Formula & Case & Theory & Remark & Relative energy with respect to the ferroelectric Pca2_1 film [meV per formula unit] \\
\hline
P42/nmc-phase Hf0.5Zr0.5O2 whose cation sites are 12.5% Ga and whose O sites are 3.12% vacant, the vacancies compensating the dopant & on a (001) polar-phase template at 0% epitaxial strain, in its own energetically favored orientation, one Hf14Zr14Ga4O62 quasirandom configuration & r²SCAN & the same calculation in r2SCAN+rVV10 missed its lab check; the tetragonal cell is distorted, and is tetragonal only on average & -16.1 \\
P42/nmc-phase HfO2 whose cation sites are 6.25% Lu and whose O sites are 1.56% vacant, the vacancies compensating the dopant & on a (111) polar-phase template at +2% epitaxial strain, in its own energetically favored orientation, one Hf30Lu2O63 quasirandom configuration & r²SCAN+rVV10 & this method missed its lab check; the tetragonal cell is distorted, and is tetragonal only on average & 19.3 \\